Se₄SnZr (#164) (fixed ZrSnS₄ cell) was studied in r2SCAN+D3(BJ), where its computed minimum direct energy gap equals 1.043 eV.